* CdInGaSe₄ (space group I4̄, tetragonal): r2SCAN elastic constant C33 49.22 GPa, elastic constant C44 25.94 GPa, highest zone-centre vibration of the computed cell 249.0 cm⁻¹
* ZnO (zinc oxide), (112̄0)-oriented surface, 8.2 Å thick film: LDA ionization energy 6.50 eV; vs experiment: ZnO (P63mc): ionisation energy = 7.92 eV
* (010) ordered Zr₀.₂₅Ti₁.₇₅N surface (space group Amm2, orthorhombic), 3.5 Å thick film: r2SCAN density of states within about 0.2 eV of the Fermi level 0.835 states/eV per atom
* hcp Ge (space group P63/mmc), (0001) surface, 12.5 Å film: PW91 work function 4.39 eV; vs experiment: Ge (diamond, Fd-3m): work function = 4.56 eV (293 K, photoelectric)
* (010) Na₂CdCl₄ surface (space group Pbam, orthorhombic), 11.8 Å thick film: PBE calculated smallest direct gap 4.053 eV
* hexagonal molybdenum ditelluride, two-dimensional (2D) nanosheet, thickness 1 layer: PBEsol hole mass (harmonic mean over directions) 0.693 m_e
* Ag (silver) (space group R3̄m, rhombohedral), (112̄0)-oriented surface, 5.7 Å thick film: LDA work function 4.36 eV; vs experiment: Ag (Fm-3m): work function = 4.7 eV (mean of literature values)
* InGaAl₄P₄As₂ (space group C2, monoclinic): PBEsol formation energy -0.44 eV per atom